Zr3N (R-3c) | r2SCAN meta-GGA | magnetic moment 0.00 μB/atom
MnIrO4 (I41md) | r2SCAN meta-GGA | volume 9.9 Å³/atom
Ba3CaGa3 (No. 194) | r2SCAN meta-GGA | shear modulus 12 GPa | Young's modulus 30 GPa
monoclinic copper germanium sulfide | r2SCAN with independent particles and HSE06's gap, where absorption reaches 1 per μm | photon energy at which absorption reaches 1 per μm 1.24 eV
SrIn2P2 (No. 194) | HSE06 hybrid DFT | calculated band gap 0.94 eV
RbScPo2 (R-3m), (10-11) surface | r2SCAN meta-GGA | surface energy 0.30 J/m2
tetragonal lithium indium oxide | r2SCAN meta-GGA | shear modulus 61 GPa | Young's modulus 155 GPa
Ga3AlSe4 (No. 186) | derived from AMSET without the carriers' screening of phonons (r2SCAN's bands fitted to HSE06's, with spin-orbit coupling), and from the phonons' Boltzmann equation (r2SCAN+rVV10) | peak figure of merit with holes at 600 K for the lattice scaled from 300 K 0.053
Sc3PbS (Pnma) | DFT (PBEsol) | resistivity at 300 K 171.1 μΩ cm
Er3InN (Pm-3m) | DFT (PBEsol) | bulk modulus 101 GPa
NbBO4 (I41/amd) | MPB, on r2SCAN with the gap of HSE06 | least pitch of two waveguides at 450 nm 595 nm
Ca2BN (No. 12) | Boltzmann equation in r2SCAN+rVV10 | share of the lattice thermal conductivity that is tunnelling between modes at 300 K by the Boltzmann equation in r2SCAN 0.93 % | mean width of the phonons, as a share of their frequency, at 300 K by the Boltzmann equation in r2SCAN 1.23 %